Compound	Case	Functional	Remark	¹⁷O quadrupole coupling constant (C_Q) [MHz]
amorphous InGaZnO4 (cooled at 270 K/ps)	O atom (bonded to 1 In and 2 Ga at 1.84 to 2.14 Å), defect-free, quenched sample 2	HSE06 on r2SCAN geometries	such values missed their lab check; a learned potential made the glass	5.29